## NiCu₂Pt (P4/mmm)
PBEsol results
formation energy: -0.1 eV/atom

## KIF₂ (P6₃/mmc)
LDA results
formation energy: -2.1 eV/atom

## ordered Sn₀.₁₂₅Ge₀.₂₅Si₀.₆₂₅ (I-42m)
r²SCAN results
lowest optical phonon at the zone centre (negative if imaginary): 98.14 cm⁻¹

## K₂CrH₅ (P4/mmm)
PBEsol results
remark: not the ground state
volume: 16 Å³/atom

## common salt (NaCl) (P4₂/mnm)
WC results
calculated band gap: 5.0 eV
experimental value: NaCl (NaCl structure, Fm-3m): band gap = 8.6 eV

## cesium hexafluoroiodate(V) (CsIF₆) (R-3m)
PBEsol+D3(BJ) results
lowest optical phonon at the zone centre (negative if imaginary): 34.13 cm⁻¹

## Ca3GaO (Pm-3m), +0.8% biaxial strain in the (001) plane
HSE06 results
calculated band gap: 0.0 eV

## Ba₅Sb₂P₂ (Cc)
PET-OMAD-S (machine-learned potential) results
bulk modulus: 32 GPa

## Hg₂MgSTe₂ (Cm)
r²SCAN results
calculated band gap: 0.5 eV

## Ba₃S₂Te (P-3m1)
PBEsol results
hole mass (harmonic mean over directions): 0.577 m_e
shear modulus (Hill average): 22.78 GPa
Young's modulus (Hill average): 57.60 GPa
elastic constant C11: 68.92 GPa
elastic constant C12: 23.02 GPa

## ordered CdS₀.₆₂₅Te₀.₃₇₅ (P3m1)
PBEsol results
shear modulus (Hill average): 14.95 GPa
Young's modulus (Hill average): 40.85 GPa
elastic constant C11: 71.77 GPa
elastic constant C12: 42.27 GPa
elastic constant C13: 37.27 GPa
elastic constant C33: 81.06 GPa

## CuGeSb (P2₁3)
HISS results
remark: doubtful
density of states within about 0.4 eV of the Fermi level: 0.338 states/eV per atom